{"formula": "rhombohedral LiGd₂FeO₆", "sg": "#148", "xc": "r2SCAN+U", "nearest neighbours (Fe–O) [Å]": 1.84, "nearest neighbours (Li–O) [Å]": 2.01, "nearest neighbours (Gd–O) [Å]": 2.29}
{"formula": "NaCuMnSe2", "sg": "P3m1", "xc": "r2SCAN", "electron effective mass [electron masses]": 0.24}
{"formula": "orthorhombic FeAsP", "sg": "#31", "xc": "HSE06", "calculated least direct gap [eV]": 1.89, "calculated band gap with spin-orbit coupling [eV]": 1.39}
{"formula": "tetragonal SrMgZrPt₂", "sg": "#119", "xc": "r2SCAN", "wavelength (dip in reflectance) [nm]": 470, "reflectance (dip in reflectance) [%]": 37}